Computed values

compound, symmetry, system, functional, remark, result
tetragonal zirconium titanium niobium nitride ZrTi3NbN5, I4mm, +2.4% biaxial strain in the (001) plane, r2SCAN, -, density of states within about 0.2 eV of the Fermi energy 0.429 states/eV per atom; elastic strain energy 22.65 meV/atom; mean in-plane stress (negative in compression) 13.87 GPa
orthorhombic Y-Hf-Zr compound YHf2Zr, Pmm2, +1.2% uniaxial strain along [001], PBE, -, density of states within about 0.2 eV of the Fermi energy 0.861 states/eV per atom; ⟨vF⟩ 2.760 10⁵ m/s; elastic strain energy 1.388 meV/atom; σ_uniaxial (tensile > 0) 1.357 GPa
trigonal tungsten chromium aluminum carbide WCr3Al2C2, P3m1, -, PBE, -, density of states within about 0.2 eV of the Fermi energy 0.781 states/eV per atom
cubic Si4Ge3C, P-43m, +2% biaxial strain in the (111) plane, PBEsol, doubtful, density of states within about 0.2 eV of the Fermi energy 0.071 states/eV per atom
tetragonal Fe-Pt-Ni compound Fe2Pt3Ni3, P-4m2, "-3% biaxial strain in the (001) plane, other dimensions held", PBEsol, -, density of states within about 0.2 eV of the Fermi energy 0.921 states/eV per atom; spin polarization near the Fermi level -51.64 %; maximum spin magnetic moment on a single atom 2.910 μ_B; elastic strain energy 41.30 meV/atom; mean in-plane stress (negative in compression) -18.66 GPa
Hf3ScN4, Pm-3m, on the lattice of Hf3TiN4, LAK, -, density of states within about 0.2 eV of the Fermi energy 0.237 states/eV per atom
monoclinic tantalum titanium palladium silicide TaTiPd2Si4, Pm, -, r2SCAN, -, density of states within about 0.2 eV of the Fermi energy 0.318 states/eV per atom
P4S3Se3, Cm, +2.4% biaxial strain in the (001) plane, PBE+D3(BJ), -, density of states within about 0.2 eV of the Fermi energy 0.137 states/eV per atom; elastic strain energy 5.505 meV/atom; mean in-plane stress (negative in compression) 1.950 GPa
NiCuAl2, Imm2, +1% uniaxial strain along [001], PBE, -, density of states within about 0.2 eV of the Fermi energy 0.382 states/eV per atom; ⟨vF⟩ 6.634 10⁵ m/s
hexagonal Mn2SSe, P-6m2, -, LDA, doubtful, density of states within about 0.2 eV of the Fermi energy 0.358 states/eV per atom
rhombohedral Ru-Co-Ni-Al compound Ru2CoNiAl4, R-3m, -, r2SCAN, -, density of states within about 0.2 eV of the Fermi energy 0.190 states/eV per atom
cubic SrNbO3, -, -2% uniaxial strain along [001], PBEsol, -, density of states within about 0.2 eV of the Fermi energy 0.230 states/eV per atom; elastic strain energy 6.054 meV/atom; σ_uniaxial (tensile > 0) -7.467 GPa